DFT results

Calculations on an N atom (bonded to 2 H and C, and to Si of the surface; donating an H bond to N) of intact adsorbed BuNH2 on a-Si3N4 with 4.3 NH2/nm² and 4.3 NH/nm² (coverage 0.86 per nm²) with r2SCAN ΔSCF on r2SCAN+rVV10 geometries (remark: not checked against measurements; one small patch, and a learned potential made the glass; the surface is metastable, as it has a lower form; a bond of the surface opens) yield a core-level N 1s binding-energy shift (relative to N bonded to 2 H and C in gaseous BuNH2) of 0.69 eV, an initial-state part of the N 1s shift (relative to N bonded to 2 H and C in gaseous BuNH2) of 2.48 eV and a final-state (screening) part of the N 1s shift (relative to N bonded to 2 H and C in gaseous BuNH2) of -1.79 eV.
Calculations on a Re(Zr) center in rock-salt ZrN with r2SCAN (remark: not checked against measurements) yield a relaxation volume of -4.6 Å3, a strain derivative of the formation energy under tensile biaxial strain in the (001) plane of 118 meV/% and a strain derivative of the defect formation energy under uniaxial tension along [100] of 49 meV/%.